DFT results

## α-GaPO4
LDA results
remark: doubtful
hole effective mass mh* harmonically averaged over directions: 6.872 m₀

## W3MoS8 (P-6m2), +0.75% shear strain between [1-100] and [0001]
PBEsol results
hole effective mass mh* harmonically averaged over directions: 0.639 m₀

## B5NP4 (Cm)
PBEsol results
hole effective mass mh* harmonically averaged over directions: 0.291 m₀

## rock salt MgO, -1.5% strain applied along the [111] axis
PBEsol+D3(BJ) results
hole effective mass mh* harmonically averaged over directions: 0.853 m₀
strain energy per atom: 2.297 meV atom⁻¹
uniaxial stress (+ tensile, − compressive): -5.072 GPa

## trigonal Hf2S3Se (P3m1, trigonal)
optB88-vdW results
hole effective mass mh* harmonically averaged over directions: 0.299 m₀

## monoclinic ScInSi2O7 (C2, monoclinic), (010) plane strained biaxially by +2%, remaining dimensions unchanged
r2SCAN+rVV10 results
hole effective mass mh* harmonically averaged over directions: 2.383 m₀

## brookite (TiO2), ε = +3% along [010], all other strain components zero
PBE results
hole effective mass mh* harmonically averaged over directions: 1.504 m₀
strain energy per atom: 8.094 meV atom⁻¹
uniaxial stress (+ tensile, − compressive): 8.214 GPa
experiment: unstrained TiO2 (anatase, I41/amd): hole mass = 0.8 m_e

## trigonal InGa2Al3N6 (P3m1, trigonal), [1-100], [0001] shear strain component = +2.25%
PBEsol results
hole effective mass mh* harmonically averaged over directions: 0.666 m₀
strain energy per atom: 1.501 meV atom⁻¹
shear stress σs: 1.843 GPa

## SrBiS2F, free-standing 2D crystal
PBEsol results
hole effective mass mh* harmonically averaged over directions: 0.100 m₀

## vacancy-ordered double perovskite Cs2SnCl6 (Fm-3m)
PBEsol results
remark: doubtful
hole effective mass mh* harmonically averaged over directions: 1.681 m₀

## Pb4MgSe3Te2 (R3m)
PW91 results
hole effective mass mh* harmonically averaged over directions: 0.171 m₀

## monoclinic InGa5N6 (Cm, monoclinic)
PBE results
hole effective mass mh* harmonically averaged over directions: 0.388 m₀

## rhombohedral Li2GeMoO6 (R-3, rhombohedral)
PBEsol results
hole effective mass mh* harmonically averaged over directions: 1.914 m₀

## Ga3TeSeS, sheet, +3% biaxial strain in its plane
GLLB-SC results
hole effective mass mh* harmonically averaged over directions: 2.248 m₀

## orthorhombic Al8As7P (Pmm2, orthorhombic)
PBEsol results
hole effective mass mh* harmonically averaged over directions: 0.243 m₀
G_VRH: 40.24 GPa
VRH-averaged elastic modulus E: 102.2 GPa
Poisson's ratio (Hill): 0.270
Vickers hardness predicted by an empirical model: 6.076 GPa

## α-LiGaO2 (R-3m, rhombohedral), -1.2% strain applied along the [11-20] axis
r2SCAN results
remark: doubtful
hole effective mass mh* harmonically averaged over directions: 1.257 m₀